Computed values

| formula | system | theory | remark | result |
|---|---|---|---|---|
| the reaction Ta(CH3O)2(NH)* → Ta(CH3O)2N* + H* on N-terminated ε-TaN(10-11) | - | harmonic transition-state theory on r2SCAN+rVV10//rev-vdW-DF2 | the same calculation in rev-vdW-DF2 missed its lab check on barriers | log10 k_fwd (s⁻¹) at 200 °C 3.4; log10 k_fwd (s⁻¹) at 300 °C 5.1; log10 k_fwd (s⁻¹) at 400 °C 6.3; log10 of the reverse rate coefficient in s⁻¹ per surface site at 300 °C, for unit coverages of the reacting species -2.1 |
| SrHfO3 (perovskite, 8 f.u. cell, 4 Ba in place of Sr) | stress-free Pmm2 phase, one quasi-random configuration, a ≤ b ≤ c in the pseudocubic frame | GGA-PBEsol | not checked against measurements | a 4.108 Å; lattice constant b 4.111 Å; c lattice parameter 4.134 Å; Vf.u. 69.80 Å3; average cation–anion–cation bond angle between linked octahedra 164.0 deg |